First-principles data

Compound; Symmetry; System; lab value; Method; Remark; net spin moment [μB/atom]
Fe3Mo3Ge2; R32; -; -; DFT-HSE06; -; 1.12
EuAgSeF; P4/nmm; -; -; BEEF-vdW; -; 1.74
CrFe2Pd2; I4/mmm; at p = 3 GPa; -; PBEsol+SOC; doubtful: the result may owe much to the strain of another method's geometry; 0.65
PbRhF6; R-3; -; -; DFT-PBEsol; -; 0.12
Ni5Cu; P4/mmm; fixed Ni5Ag cell; -; DFT (LDA); -; 0.47
Fr2MoCuI6; Fm-3m; at p = 0.5 GPa; -; BEEF-vdW; not the ground state; 0.30
Mn2Sb; P4/nmm; -; saturation moment per atom 0.624 μB (Cu2Sb (C38) type, extrapolated to 0 K, magnetization); DFT-r2SCAN; not the ground state; 2.53
Hg2MnZnS2Se2; P1; +3% biaxial strain in (001), no Poisson relaxation; -; DFT (LDA); -; 0.00